ordered Si₃.₅Ge₁.₅C₂ (R3m, rhombohedral), under biaxial strain of -2.25% in the (0001) plane
functional: DFT (PBE)
lattice strain perpendicular to the (0001) planes: 1.401 %

LiAlSn2O6 (R3), -1.2% biaxial strain in the (0001) plane
functional: DFT (PBEsol)
lattice strain perpendicular to the (0001) planes: 0.766 %

In₂ScAlN₄ (R3m, rhombohedral), under biaxial strain of +1% in the (0001) plane
functional: DFT (PBEsol)
lattice strain perpendicular to the (0001) planes: -0.485 %

TiSiC2 (P3m1), -1% biaxial strain in the (0001) plane
functional: DFT-LDA
lattice strain perpendicular to the (0001) planes: 0.599 %